First-principles data

At the ωB97X-D3(BJ) level, gaseous BH3(NH3)⁺ (doublet, cation of: amminetrihydridoboron) shows a Hirshfeld charge q(B) of 0.19 e, a minimum q_Hirshfeld among terminal H ligands of the central B atom of -0.01 e, a most positive charge from Hirshfeld population analysis for a terminal hydrogen attached to the boron centre of 0.11 e, an ammine ligand charge (Hirshfeld) of 0.60 e, a Hirshfeld spin population ρ_spin(B) of 0.47 and a lowest Hirshfeld atomic spin population of any monatomic H ligand on the central B of 0.02.
At the ωB97X-D3(BJ) level, gaseous BHI (name: hydridoiodoboron) shows a Hirshfeld charge q(B) of 0.04 e, a Hirshfeld charge q(H) of -0.04 e, a Hirshfeld charge q(I) of 0.00 e, a Hirshfeld spin population ρ_spin(B) of 0.77, a Hirshfeld spin population ρ_spin(H) of 0.07 and a Hirshfeld spin population ρ_spin(I) of 0.16.
At the ωB97X-D3(BJ) level, gaseous BCl(NMe2) (name: chloro(dimethylamido)boron) shows a Hirshfeld charge q(B) of 0.08 e, a Hirshfeld charge q(Cl) of -0.10 e, a Hirshfeld partial charge of the N(CH3)2 ligand of 0.02 e, a Hirshfeld spin population ρ_spin(B) of 0.75, a Hirshfeld spin population ρ_spin(Cl) of 0.13 and a Hirshfeld spin population of the NMe2 group of 0.12.
According to ωB97X-D3(BJ), gaseous BF2(NH2)⁺ (doublet, cation of: aminodifluoroborane) has a Hirshfeld charge q(B) of 0.51 e, a Hirshfeld atomic charge of each F of -0.06 e, a net Hirshfeld charge on the amido (NH2) group of 0.61 e, a Hirshfeld spin population ρ_spin(B) of 0.05, a per-atom F Hirshfeld spin population of 0.02 and a Hirshfeld spin population on the NH2 ligand of 0.91.
At the ωB97X-D3(BJ) level, gaseous BCl2(NEtMe)⁻ (doublet, anion of: dichloro(ethylmethylamino)borane) (remark: the ion is at best metastable) shows a Hirshfeld charge q(B) of -0.09 e, a Hirshfeld atomic charge of each Cl of -0.29 e, a Hirshfeld partial charge on the ethylmethylamino group of -0.34 e, a Hirshfeld spin population ρ_spin(B) of 0.60, a per-atom Cl Hirshfeld spin population of 0.11 and a Hirshfeld spin population (Nα − Nβ) of the N(Et)Me group of 0.18.
According to ωB97X-D3(BJ), gaseous BEt3 (name: triethylborane) has a Hirshfeld charge q(B) of 0.19 e and a q_Hirshfeld per Et ligand of -0.06 e.
At the ωB97X-D3(BJ) level, gaseous BMe2(NH2) (name: aminodimethylborane) shows a Hirshfeld charge q(B) of 0.17 e, a Hirshfeld group charge of each methyl ligand of -0.08 e and a net Hirshfeld charge on the amido (NH2) group of 0.00 e.